Computed values

| crystal | case | theory | remark | result |
|---|---|---|---|---|
| amorphous In-Ga-Zn oxide (In:Ga:Zn = 2:3:1) | Zn atom (bonded to 5 O at 1.92 to 2.27 Å), defect-free, quenched sample 8 | HSE06 on r²SCAN geometries | such values missed their lab check; a learned potential made the glass; the sign means little, as η is near 1 | ⁶⁷Zn quadrupole coupling C_Q (eQV_zz/h) -10.0 MHz |
| amorphous Ga-Zn oxide (Ga:Zn = 1:1) | Zn atom (with a share of the trapped electrons; neighbours O at 1.90 and 2.09 Å; nearest metal Zn at 2.62 Å; 1.56 Å from the defect) at an O vacancy (charge 0; the missing O was bonded to 1 Ga and 3 Zn; nearest metals Zn at 1.6 Å, Zn at 1.6 Å, Zn at 1.9 Å, Ga at 2.2 Å and Ga at 3.2 Å) | HSE06 on r²SCAN geometries | such values missed their lab check; a learned potential made the glass | ⁶⁷Zn quadrupole coupling C_Q (eQV_zz/h) 37.0 MHz; quadrupolar asymmetry 0.83 |
| gallium zinc oxide (amorphous, 1 Ga per 5 Zn) | Zn atom (bonded to 4 O at 1.88 to 2.10 Å) (the lower in coupling of 2 such), quenched, defect-free, sample ID 5 | HSE06 on r²SCAN geometries | such values missed their lab check; a learned potential made the glass | ⁶⁷Zn quadrupole coupling C_Q (eQV_zz/h) -34.6 MHz |
| indium zinc oxide (amorphous, 1 In per 5 Zn) | Zn atom (bonded to 4 O; 3.34 Å from the defect) at an O vacancy holding two H (charge 0; as two H on metals; the missing O was bonded to 2 In and 2 Zn; nearest metals Zn at 2.1 Å, Zn at 2.1 Å, In at 2.2 Å, In at 2.8 Å and Zn at 3.2 Å) | HSE06 on r²SCAN geometries | such values missed their lab check; a learned potential made the glass | ⁶⁷Zn quadrupole coupling C_Q (eQV_zz/h) 16.6 MHz |
| non-crystalline In–Ga–Zn oxide with [In]:[Ga]:[Zn] = 10:1:1 | Zn atom (bonded to 4 O at 1.91 to 2.10 Å), quenched, defect-free, sample ID 7 | HSE06 on r²SCAN geometries | such values missed their lab check; a learned potential made the glass | ⁶⁷Zn quadrupole coupling C_Q (eQV_zz/h) 26.4 MHz |
| non-crystalline InGaZnO$_4$ | Zn atom (bonded to 5 O; to 4 O without the defect; 3.82 Å from the defect) at an O vacancy holding one H (charge -1; as H on metal; the missing O was bonded to 2 In and 2 Zn; nearest metals Zn at 1.8 Å, Zn at 2.0 Å, In at 2.1 Å, In at 2.6 Å and Zn at 3.8 Å) | r2SCAN meta-GGA | such values missed their lab check; a learned potential made the glass; it may ionize in a larger cell; metals trap two of the electrons, and in HSE06 such forms are almost never as stable as charge +1 | ⁶⁷Zn quadrupole coupling C_Q (eQV_zz/h) -13.8 MHz; quadrupolar asymmetry 0.42 |
| non-crystalline In–Ga–Zn oxide with [In]:[Ga]:[Zn] = 1:3:6 | Zn atom (bonded to 4 O; 2.55 Å from the defect) at interstitial H (charge +1; as a hydroxyl; nearest metals Ga at 2.5 Å, Zn at 2.6 Å, In at 3.0 Å, Zn at 3.0 Å and Zn at 3.1 Å) | HSE06 on r²SCAN geometries | such values missed their lab check; a learned potential made the glass; the sign means little, as η is near 1 | ⁶⁷Zn quadrupole coupling C_Q (eQV_zz/h) -19.9 MHz |
| indium zinc oxide (amorphous, 1 In per 3 Zn) | Zn atom (bonded to 3 O and 1 H; to 4 O without the defect; 1.91 Å from the defect) at an O vacancy holding two H (charge +2; as one H on metal and a hydroxyl; the missing O was bonded to 4 Zn; nearest metals Zn at 1.9 Å, Zn at 1.9 Å, Zn at 2.1 Å, Zn at 3.2 Å and Zn at 3.4 Å) | HSE06 on r²SCAN geometries | such values missed their lab check; a learned potential made the glass | ⁶⁷Zn quadrupole coupling C_Q (eQV_zz/h) 27.0 MHz |
| amorphous In-Zn oxide (In:Zn = 2:1) | Zn atom (bonded to 4 O; to 5 O without the defect; 3.04 Å from the defect) at an O vacancy with one H 3.7 Å away (charge -1; as H on metal; the missing O was bonded to 1 In and 2 Zn; the metals nearest to the vacant site are Zn at 1.7 Å, In at 1.8 Å, Zn at 1.8 Å, Zn at 3.0 Å and In at 3.4 Å) | r2SCAN meta-GGA | such values missed their lab check; a learned potential made the glass; it may ionize in a larger cell; metals trap two of the electrons, and in HSE06 such forms are almost never as stable as charge +1 | ⁶⁷Zn quadrupole coupling C_Q (eQV_zz/h) -27.5 MHz; quadrupolar asymmetry 0.33 |
| amorphous In-Ga-Zn oxide (In:Ga:Zn = 2:1:3) | Zn atom (bonded to 4 O; 3.60 Å from the defect) at an O vacancy (charge +2; the missing O was bonded to 1 Ga and 3 Zn; nearest metals Zn at 2.2 Å, Ga at 2.2 Å, Zn at 2.2 Å, Zn at 2.6 Å and Ga at 3.2 Å) | HSE06 on r²SCAN geometries | such values missed their lab check; a learned potential made the glass; includes a lasting rearrangement of the glass | ⁶⁷Zn quadrupole coupling C_Q (eQV_zz/h) 17.4 MHz |
| gallium zinc oxide (amorphous, 1 Ga per 2 Zn) | Zn atom (bonded to 4 O; 3.63 Å from the defect) at an O vacancy (charge +2; the missing O was bonded to 1 Ga and 2 Zn; nearest metals Zn at 2.3 Å, Zn at 2.6 Å, Ga at 2.9 Å, Zn at 3.1 Å and Zn at 3.1 Å) | LAK on r²SCAN geometries | such values missed their lab check; a learned potential made the glass; the sign means little, as η is near 1 | ⁶⁷Zn quadrupole coupling C_Q (eQV_zz/h) -27.5 MHz |
| non-crystalline In–Ga–Zn oxide with [In]:[Ga]:[Zn] = 1:1:4 | Zn atom (bonded to 4 O; 3.72 Å from the defect) at an O vacancy holding one H (charge -1; as H on metal; the missing O was bonded to 2 Ga and 2 Zn; nearest metals Zn at 1.3 Å, Ga at 1.9 Å, Ga at 2.4 Å, Zn at 2.5 Å and Zn at 2.9 Å) | r2SCAN meta-GGA | such values missed their lab check; a learned potential made the glass; metals trap two of the electrons, and in HSE06 such forms are almost never as stable as charge +1 | ⁶⁷Zn quadrupole coupling C_Q (eQV_zz/h) 23.0 MHz; quadrupolar asymmetry 0.39 |
| indium zinc oxide (amorphous, 1 In per 2 Zn) | Zn atom (bonded to 3 O; to 4 O without the defect; 1.91 Å from the defect) at an O vacancy (charge 0; the missing O was bonded to 2 In and 2 Zn; nearest metals In at 1.5 Å, Zn at 1.9 Å, Zn at 2.4 Å, In at 2.5 Å and Zn at 2.9 Å) | HSE06 on r²SCAN geometries | such values missed their lab check; a learned potential made the glass; includes a lasting rearrangement of the glass | ⁶⁷Zn quadrupole coupling C_Q (eQV_zz/h) 14.4 MHz |
| non-crystalline In–Ga–Zn oxide with [In]:[Ga]:[Zn] = 5:1:6 | Zn atom (neighbours O at 1.97, 1.99 and 2.05 Å; H at 1.64 Å; nearest metal Zn at 2.83 Å; 1.64 Å from the defect) at interstitial H (charge -1; as H on metal; nearest metals Zn at 1.6 Å, In at 2.0 Å, In at 3.3 Å, In at 3.3 Å and Zn at 3.4 Å) | LAK on r²SCAN geometries | such values missed their lab check; a learned potential made the glass; usually not the lowest form at this charge | ⁶⁷Zn quadrupole coupling C_Q (eQV_zz/h) -16.2 MHz; quadrupolar asymmetry 0.85 |
| indium zinc oxide (amorphous, 1 In per 1 Zn) | Zn atom (bonded to 4 O; 2.66 Å from the defect) at an O vacancy holding one H (charge +1; as H on metal; the missing O was bonded to 3 In; nearest metals In at 1.9 Å, In at 2.3 Å, In at 2.6 Å, Zn at 3.3 Å and Zn at 3.3 Å) | LAK on r²SCAN geometries | such values missed their lab check; a learned potential made the glass; includes a lasting rearrangement of the glass | ⁶⁷Zn quadrupole coupling C_Q (eQV_zz/h) 22.3 MHz |
| amorphous In-Ga-Zn oxide (In:Ga:Zn = 2:1:2) | Zn atom (bonded to 3 O; to 4 O without the defect; 2.49 Å from the defect) at an O vacancy with one H 2.2 Å away (charge -1; as H on metal; the missing O was bonded to 1 In and 3 Zn; the metals nearest to the vacant site are Zn at 1.5 Å, In at 1.9 Å, Zn at 2.4 Å, Zn at 2.5 Å and Zn at 3.7 Å) | HSE06 on r²SCAN geometries | such values missed their lab check; a learned potential made the glass; metals trap two of the electrons, and in HSE06 such forms are almost never as stable as charge +1 | ⁶⁷Zn quadrupole coupling C_Q (eQV_zz/h) 46.9 MHz |
| amorphous In-Ga-Zn oxide (In:Ga:Zn = 1:4:1) | Zn atom (neighbours O at 1.95, 1.97, 2.06 and 2.08 Å; nearest metal Ga at 3.05 Å; 3.1 Å from the defect) at an O vacancy (charge +2; the missing O was bonded to 1 In, 1 Ga and 1 Zn; nearest metals Ga at 2.0 Å, Zn at 2.3 Å, In at 2.8 Å, Ga at 3.1 Å and Zn at 3.1 Å) | r2SCAN meta-GGA | such values missed their lab check; a learned potential made the glass; includes a lasting rearrangement of the glass | ⁶⁷Zn quadrupole coupling C_Q (eQV_zz/h) 22.7 MHz; quadrupolar asymmetry 0.73 |
| non-crystalline In–Ga–Zn oxide with [In]:[Ga]:[Zn] = 1:1:2 | Zn atom (bonded to 5 O; 2.00 Å from the defect) at an O vacancy with one H 4.3 Å away (charge -1; as H on metal; the missing O was bonded to 2 In and 2 Zn; the metals nearest to the vacant site are In at 1.7 Å, Zn at 1.9 Å, Zn at 2.0 Å, Zn at 2.6 Å and Zn at 3.3 Å) | r2SCAN meta-GGA | such values missed their lab check; a learned potential made the glass; it may ionize in a larger cell; metals trap two of the electrons, and in HSE06 such forms are almost never as stable as charge +1; includes a lasting rearrangement of the glass | ⁶⁷Zn quadrupole coupling C_Q (eQV_zz/h) -14.7 MHz; quadrupolar asymmetry 0.84 |
| indium zinc oxide (amorphous, 5 In per 1 Zn) | Zn atom (bonded to 4 O at 1.89 to 2.12 Å), quenched, defect-free, sample ID 5 | r2SCAN meta-GGA | such values missed their lab check; a learned potential made the glass; the sign means little, as η is near 1 | ⁶⁷Zn quadrupole coupling C_Q (eQV_zz/h) -15.0 MHz; quadrupolar asymmetry 0.94 |